DFT results

Q: What does DFT (r2SCAN) give for ScCuBa2O4 (P4/mmm)?
A: The highest phonon frequency is 745 cm-1, the highest longitudinal phonon frequency at gamma is 728 cm-1, the mean phonon frequency is 263 cm-1, the Debye temperature of the mean phonon frequency is 505 K, the widest phonon gap is 32 cm-1 and the zero point energy is 48.9 meV/atom.

Task: estimate the r2SCAN+rVV10 result for Sn5O6 (P21/c).
Answer: highest phonon frequency 719 cm-1, mean phonon frequency 298 cm-1, Debye temperature of the mean phonon frequency 572 K, widest phonon gap 83 cm-1, zero point energy 55.5 meV/atom and isochoric specific heat at 298 K 0.323 J/(g K)

Q: What does DFT (r2SCAN) give for MgIr3Si7 (R-3c)?
A: The highest phonon frequency is 460 cm-1, the mean phonon frequency is 252 cm-1, the Debye temperature of the mean phonon frequency is 483 K, the widest phonon gap is 52 cm-1, the zero point energy is 46.9 meV/atom and the isochoric specific heat at 298 K is 0.300 J/(g K).

Task: estimate the DFT (r2SCAN) result for syngenite (K2Ca(SO4)2·H2O).
Answer: highest phonon frequency 3503 cm-1, highest longitudinal phonon frequency at gamma 3500 cm-1, mean phonon frequency 597 cm-1, Debye temperature of the mean phonon frequency 1145 K, widest phonon gap 1793 cm-1 and zero point energy 111.0 meV/atom

Task: estimate the DFT (r2SCAN) result for InSc4N3 (P63/mmc).
Answer: highest phonon frequency 591 cm-1, mean phonon frequency 324 cm-1, Debye temperature of the mean phonon frequency 622 K, widest phonon gap 0 cm-1, zero point energy 60.3 meV/atom and isochoric specific heat at 298 K 0.475 J/(g K)

Task: estimate the r2SCAN+U result for RhFeZnO4 (Imma).
Answer: highest phonon frequency 655 cm-1, mean phonon frequency 366 cm-1, Debye temperature of the mean phonon frequency 702 K, widest phonon gap 0 cm-1, zero point energy 68.1 meV/atom and isochoric specific heat at 298 K 0.459 J/(g K)

Task: estimate the DFT (r2SCAN) result for Pd2BaS4 (P21/m).
Answer: highest phonon frequency 476 cm-1, highest longitudinal phonon frequency at gamma 476 cm-1, mean phonon frequency 206 cm-1, Debye temperature of the mean phonon frequency 395 K, widest phonon gap 104 cm-1 and zero point energy 38.3 meV/atom

Q: What does r2SCAN+rVV10 give for InYBa3S6 (R-3c)?
A: The highest phonon frequency is 317 cm-1, the mean phonon frequency is 163 cm-1, the Debye temperature of the mean phonon frequency is 313 K, the widest phonon gap is 0 cm-1, the zero point energy is 30.3 meV/atom and the isochoric specific heat at 298 K is 0.319 J/(g K).

Task: estimate the r2SCAN+U result for Fe3BO6 (Pnma).
Answer: highest phonon frequency 1077 cm-1, highest longitudinal phonon frequency at gamma 1065 cm-1, mean phonon frequency 447 cm-1, Debye temperature of the mean phonon frequency 858 K, widest phonon gap 87 cm-1 and zero point energy 83.2 meV/atom

Task: estimate the r2SCAN+U result for spinel manganese(II) chromite.
Answer: highest phonon frequency 683 cm-1, mean phonon frequency 397 cm-1, Debye temperature of the mean phonon frequency 761 K, widest phonon gap 12 cm-1, zero point energy 73.8 meV/atom and isochoric specific heat at 298 K 0.572 J/(g K)

Measurements on BN (zincblende, F-43m) find a zone-centre LO phonon of 161.7 meV and a Debye temperature of 1700 K.
Task: estimate the r2SCAN+rVV10 result for r-BN (R3m).
Answer: highest phonon frequency 1622 cm-1, highest longitudinal phonon frequency at gamma 1622 cm-1, mean phonon frequency 841 cm-1, Debye temperature of the mean phonon frequency 1614 K, widest phonon gap 18 cm-1 and zero point energy 156.4 meV/atom

Q: What does r2SCAN+U give for GaCoTeO6 (P42nm)?
A: The highest phonon frequency is 804 cm-1, the mean phonon frequency is 435 cm-1, the Debye temperature of the mean phonon frequency is 834 K, the widest phonon gap is 82 cm-1, the zero point energy is 80.9 meV/atom and the isochoric specific heat at 298 K is 0.441 J/(g K).

Q: What does DFT (r2SCAN) give for Ta2Ca3O8 (C2/c)?
A: The highest phonon frequency is 793 cm-1, the mean phonon frequency is 349 cm-1, the Debye temperature of the mean phonon frequency is 669 K, the widest phonon gap is 0 cm-1, the zero point energy is 64.9 meV/atom and the isochoric specific heat at 298 K is 0.410 J/(g K).

Task: estimate the r2SCAN+U+rVV10 result for WBrCl3 (P-1).
Answer: highest phonon frequency 386 cm-1, highest longitudinal phonon frequency at gamma 386 cm-1, mean phonon frequency 169 cm-1, Debye temperature of the mean phonon frequency 324 K, widest phonon gap 42 cm-1 and zero point energy 31.4 meV/atom

Task: estimate the DFT (r2SCAN) result for langasite-type Ba3Zn3TeO14P2.
Answer: highest phonon frequency 1108 cm-1, highest longitudinal phonon frequency at gamma 1099 cm-1, mean phonon frequency 388 cm-1, Debye temperature of the mean phonon frequency 743 K, widest phonon gap 209 cm-1 and zero point energy 72.1 meV/atom

Q: What does r2SCAN+rVV10 give for AuSbSe (Cm)?
A: The highest phonon frequency is 191 cm-1, the mean phonon frequency is 113 cm-1, the Debye temperature of the mean phonon frequency is 217 K, the widest phonon gap is 12 cm-1, the zero point energy is 21.0 meV/atom and the isochoric specific heat at 298 K is 0.183 J/(g K).